DFT results

Within DFT (PBE), NaLiSO (P3m1, #156) (remark: doubtful: the gap is so narrow that the bands may be inverted) is found to have a hole mass (harmonic mean over directions) of 1.116 m_e.
HfTi3O8 (hafnium titanium oxide) (P2, #3) (+3% biaxial strain parallel to (001), zero out-of-plane strain) was studied in DFT (PBEsol), where its hole mass (harmonic mean over directions) equals 1.554 m_e, its energy relative to the unstrained cell equals 25.31 meV/atom and its mean in-plane stress, positive in tension equals 12.29 GPa.
cotunnite-type tin dichloride ((100) plane strained biaxially by +1.5%) was studied in GLLB-SC, where its hole mass (harmonic mean over directions) equals 1.202 m_e.
Experiment gives unstrained TiO2 (anatase, I41/amd) a hole mass of 0.8 m_e. Within GFN1-xTB (tight binding), titanium(IV) oxide(B) (C2/m, #12) (-2% strain applied along the [010] axis) is found to have a hole mass (harmonic mean over directions) of 3.003 m_e, an energy relative to the unstrained cell of 2.420 meV/atom and a uniaxial stress, positive in tension of -3.695 GPa.
W2Mo2S7Se (Pm, #6) was studied in PBE+D3(BJ), where its hole mass (harmonic mean over directions) equals 0.722 m_e.
Mo2Se3Te (Imm2, #44) ((010) plane strained biaxially by -1.5%) was studied in DFT (LDA), where its hole mass (harmonic mean over directions) equals 0.858 m_e.
Within DFT (PBE), Ag2CO3 (P-1) is found to have a hole mass (harmonic mean over directions) of 1.775 m_e.
Li5F3Cl2 (R-3m, #166) (under 6 GPa) was studied in rev-vdW-DF2, where its hole mass (harmonic mean over directions) equals 0.800 m_e.